First-principles data

Formula  Case  Method  Remark  Result
gaseous PF4  name: phosphorus tetrafluoride  r2SCAN-D4//ωB97X-D3(BJ)  not checked against measurements  vertical ionization energy 10.69 eV; adiabatic ionization energy 7.74 eV; EA_v 1.28 eV; EA_adiab 2.76 eV; anion vertical electron detachment energy (VEDE) 3.94 eV
gaseous NbO2Br  name: bromodioxoniobium  r2SCAN-D4//ωB97X-D3(BJ)  not checked against measurements  vertical ionization energy 10.58 eV; adiabatic ionization energy 10.37 eV; EA_v 2.25 eV; EA_adiab 2.46 eV; anion vertical electron detachment energy (VEDE) 2.59 eV
gaseous Ru(PF3)2  name: bis(trifluorophosphine)ruthenium  PBE0-D3(BJ)//ωB97X-D3(BJ)  not checked against measurements; a ground state's spin is unsure  vertical ionization energy 7.79 eV; adiabatic ionization energy 7.17 eV; EA_v 1.41 eV; EA_adiab 1.91 eV
gaseous CuCl(C2H4)  name: chloro(ethylene)copper  CCSD(T)//ωB97X-D3(BJ)  not checked against measurements  vertical ionization energy 9.76 eV; adiabatic ionization energy 9.96 eV; EA_v 0.07 eV; EA_adiab 0.45 eV; anion vertical electron detachment energy (VEDE) 1.24 eV
gaseous NiCl  name: nickel monochloride  PBE0-D3(BJ)//ωB97X-D3(BJ)  not checked against measurements; not a one-electron transition, so may not be a spectrum's first strong band  vertical ionization energy 9.09 eV; EA_v 1.41 eV
gaseous WCl5(C2H4)  name: pentachloro(ethylene)tungsten  B2GP-PLYP-D3(BJ)//ωB97X-D3(BJ)  not checked against measurements  vertical ionization energy 8.23 eV; adiabatic ionization energy 8.11 eV; EA_v 3.00 eV; EA_adiab 3.28 eV; anion vertical electron detachment energy (VEDE) 3.53 eV
gaseous Si(CF3)2  name: bis(trifluoromethyl)silicon  PBE0-D3(BJ)//ωB97X-D3(BJ)  not checked against measurements  vertical ionization energy 10.26 eV; ionization energy (adiabatic, cation rearranged) 7.63 eV; EA_v 2.16 eV; anion vertical electron detachment energy (VEDE) 2.68 eV
gaseous TaCl3(OiPr)  name: trichloro(isopropoxo)tantalum  PBE0-D3(BJ)//ωB97X-D3(BJ)  not checked against measurements  vertical ionization energy 7.07 eV; adiabatic ionization energy 6.22 eV; EA_v 0.78 eV; EA_adiab 1.35 eV; anion vertical electron detachment energy (VEDE) 2.20 eV
gaseous Co(NH2)(chd)  name: amido(1,3-cyclohexadiene)cobalt  ωB97M-V//ωB97X-D3(BJ)  not checked against measurements; a ground state's spin is unsure; spin-contaminated  vertical ionization energy 7.07 eV; EA_v 0.22 eV; anion vertical electron detachment energy (VEDE) 1.37 eV
gaseous SiF(NH2)  name: amidofluorosilicon  PBE0-D3(BJ)//ωB97X-D3(BJ)  not checked against measurements  vertical ionization energy 9.65 eV; adiabatic ionization energy 9.18 eV
gaseous TiHCl3  name: trichlorohydridotitanium  r2SCAN-D4//ωB97X-D3(BJ)  not checked against measurements  vertical ionization energy 11.38 eV; ionization energy (adiabatic, cation rearranged) 9.29 eV; EA_v 1.68 eV; EA_adiab 2.20 eV; anion vertical electron detachment energy (VEDE) 2.54 eV
gaseous LuI2  name: lutetium diiodide  ωB97M-V//ωB97X-D3(BJ)  not checked against measurements  vertical ionization energy 6.88 eV; adiabatic ionization energy 6.80 eV; EA_adiab 2.02 eV